r²SCAN+rVV10 gives La4H9 [I4/mmm, tetragonal] a formation enthalpy of -0.75 eV/atom.